Simulation summary

r2SCAN shifted to the HSE06 gap predicts that La2Zn2SbAsO2 in P4mm has a long-wavelength index of refraction of 3.09, an electronic dielectric constant of 9.53, an index of refraction n for 589 nm light of 3.55, a long-wavelength Δn of 0.181, a birefringence at 589 nm of 0.352 and a photon energy hν at the 1 per micron onset of direct absorption of 2.19 eV.